Simulation summary

When BaBi₂F₁₂ in P1 is calculated with r2SCAN+rVV10, the modulus of elasticity in shear is 7.5 GPa, the elastic modulus (E) is 20.3 GPa, the Poisson's ratio σ is 0.35, the ρ_calc is 5.64 g/cm^3, the bulk modulus B is 21.5 GPa and the universal anisotropy is 8.2. We ran DFT-HSE06 on AuSnTe in Pmn2₁ and found that its calculated band gap is 0.0 eV. When Ba5In5Si in P-6m2 is calculated with DFT-r2SCAN, the 450 nm reflectance is 51 %, the 550 nm reflectance is 53 %, the 633 nm reflectance is 54 % and the 650 nm reflectance is 54 %. When Ho2NiSn6 in Cmmm is calculated with DFT-r2SCAN, the ε2^inter(0.5 eV) is 53, the ε2^inter(0.75 eV) is 49, the ε2^inter(1 eV) is 33, the ε2^inter(1.25 eV) is 30, the ε2^inter(1.5 eV) is 32 and the ε2^inter(2 eV) is 23. When Sc₃Ni₂₀P₆ in Fm3̄m is calculated with DFT-r2SCAN, the small-sphere absorption in water over the 400–700 nm range is 15 μm²/μm³ and the small-sphere absorption in water over the 700–1350 nm range is 4.9 μm²/μm³. We ran DFT-r2SCAN on W₇Mo₅ in C2/m and found that its ε2^inter(0.5 eV) is 23, its ε2^inter(0.75 eV) is 25, its ε2^inter(1 eV) is 21, its ε2^inter(1.25 eV) is 18, its ε2^inter(1.5 eV) is 20 and its ε2^inter(2 eV) is 29. We ran r2SCAN+rVV10 on In₂TaNb₂S₆ in R32 and found that its modulus of elasticity in shear is 30.0 GPa, its elastic modulus (E) is 71.2 GPa, its Poisson's ratio σ is 0.19, its ρ_calc is 5.52 g/cm^3, its bulk modulus B is 25.2 GPa and its universal anisotropy is 3.8. We ran DFT-r2SCAN on La₂Ir₂In in Immm and found that its ε2^inter(0.5 eV) is 60, its ε2^inter(0.75 eV) is 39, its ε2^inter(1 eV) is 31, its ε2^inter(1.25 eV) is 26, its ε2^inter(1.5 eV) is 19 and its ε2^inter(2 eV) is 15. When BaP₃ in C2/m is calculated with DFT-r2SCAN, the E(VB) − E(VB−1) is 0.44 eV. When Sn₃SbTe₂ in Immm is calculated with r2SCAN+rVV10, the Sb 5p-band center vs. EF (occupied states) is -2.89 eV, the number of electrons in occupied 5s states per Te atom is 1.8, the Te 5s-band center vs. EF (occupied states) is -11.46 eV, the number of electrons in occupied 5p states per Te atom is 4.3 and the Te 5p-band center vs. EF (occupied states) is -3.01 eV. When Y₅Mg₄In in P4/mmm is calculated with DFT-r2SCAN, the Y 4d contribution to N(EF) in states per eV per Y atom is 1.36, the In 5s contribution to N(EF) in states per eV per In atom is 0.015 and the In 5p contribution to N(EF) in states per eV per In atom is 0.30. When Sr₃IrIn₃Ge₂ in P6̄2m is calculated with DFT-r2SCAN, the number of electrons in occupied 5d states per Ir atom is 8.3, the Ir 5d-band center vs. EF (occupied states) is -1.83 eV, the number of electrons in occupied 5s states per In atom is 1.2, the In 5s-band center vs. EF (occupied states) is -5.56 eV, the number of electrons in occupied 5p states per In atom is 2.2 and the In 5p-band center vs. EF (occupied states) is -2.76 eV. When YCo₃O₆ in C2/m is calculated with r2SCAN+U shifted to the HSE06 gap, the zero-frequency electronic refractive index is 2.21, the high-frequency dielectric constant is 4.87, the n at 589 nm is 2.29, the birefringence in the long-wavelength limit is 0.121, the Δn at 589 nm is 0.140 and the νd is 20. We ran r2SCAN shifted to the HSE06 gap on Tl2Ni3PtS6 in P-3m1 and found that its calculated blueshift of the absorption onset from the bandgap is 0.41 eV, its photon energy hν at the 10 per micron onset of direct absorption is 2.18 eV, its 589 nm absorption coefficient due to k-conserving transitions is 4.4 per μm and its ideal PCE at 0.5 μm absorber thickness (direct transitions only) is 17.9 %. When C₆H₁₁Cl₅OZr in P1̄ is calculated with r2SCAN+rVV10, the nearest-neighbour H–C distance is 1.09 angstrom, the nearest-neighbour C–O distance is 1.22 angstrom, the dNN(C–C) is 1.47 angstrom, the nearest-neighbour C–Cl distance is 1.74 angstrom, the nearest-neighbour Zr–O distance is 2.20 angstrom and the nearest-neighbour Zr–Cl distance is 2.36 angstrom. We ran DFT-r2SCAN on Co₄GeN in C2/c and found that its Co 3d contribution to N(EF) in states per eV per Co atom is 0.65, its Ge 4s contribution to N(EF) in states per eV per Ge atom is 0.019, its Ge 4p contribution to N(EF) in states per eV per Ge atom is 0.088 and its N 2p contribution to N(EF) in states per eV per N atom is 0.099. When C12H12N4 in C2/c is calculated with r2SCAN+rVV10 shifted to the HSE06 gap, the zero-frequency electronic refractive index is 2.09, the high-frequency dielectric constant is 4.38, the n at 589 nm is 2.58, the birefringence in the long-wavelength limit is 0.701, the Δn at 589 nm is 1.542 and the photon energy hν at the 1 per micron onset of direct absorption is 1.88 eV. When HfAu₆Al in C2/m is calculated with DFT-r2SCAN, the mean Bader basin volume V_Bader of Hf is 12.7 Å³, the mean Bader basin volume V_Bader of Au is 19.7 Å³ and the mean Bader basin volume V_Bader of Al is 8.3 Å³. When La5PdGa4 in P4/mmm is calculated with DFT-r2SCAN, the elastic stiffness constant C11 is 86.6 GPa, the elastic stiffness constant C12 is 46.5 GPa, the elastic stiffness constant C13 is 45.8 GPa, the elastic stiffness constant C33 is 78.2 GPa, the elastic stiffness constant C44 is 20.4 GPa and the elastic stiffness constant C66 is 39.3 GPa. We ran DFT-r2SCAN on Ti₂PtGa₃ in P6₃/mmc and found that its maximum spin moment within an atomic sphere is 0.97 Bohr magnetons and its energy of the most stable non-altermagnetic spin configuration with respect to the most stable altermagnetic one is -22 meV per magnetic atom. We ran DFT-r2SCAN on HfTi₂Sn in P4/mmm and found that its plasma energy ħω_p is 2.85 eV, its RMS Fermi velocity is 2.50 ×10⁵ m/s, its ρλ is 16.5 ×10⁻¹⁶ Ω m², its minimum plasma frequency is 2.67 eV, its max. plasma freq. is 2.93 eV and its ρ × λ (best axis) is 15.5 ×10⁻¹⁶ Ω m². When CaYCu₂ in Amm2 is calculated with DFT-r2SCAN, the DOS(EF) is 0.61 per eV per atom. When the 99Ru Mössbauer spectrum of MgRuGa5 in P4/mmm is calculated with DFT-r2SCAN, the Ru isomer shift relative to Ru metal is -0.41 mm/s, the Ru quadrupole coupling constant is 0.40 mm/s, the EFG tensor eigenvalue Vzz for Ru is 5.22 ×10²¹ V/m² and the η of the EFG at Ru is 0.00. When ZrNiIrIn in F4̄3m is calculated with DFT-r2SCAN, the Zr 4d contribution to N(EF) in states per eV per Zr atom is 0.13, the Ni 3d contribution to N(EF) in states per eV per Ni atom is 0.25, the Ir 5d contribution to N(EF) in states per eV per Ir atom is 0.14, the In 5s contribution to N(EF) in states per eV per In atom is 0.008 and the In 5p contribution to N(EF) in states per eV per In atom is 0.058.